First-principles data

compound & symmetry & system & functional & result & observed \\
\hline
CdYCsTe$_{2}$Se & Cmcm, no. 63 & - & PET-OMat-S+D3(BJ) (machine-learned potential) & volume 34.1 Å³ per atom & - \\
Sn3N4 & P31c & Ge substituting for Sn (site 1 of 2), 1 in 12 & DFT-HSE06 & computed widest gap near the Fermi level 1.607 eV; computed gap between filled and empty levels 1.607 eV & undoped Sn3N4 (γ, spinel, Fd-3m): band gap = 1.55 eV \\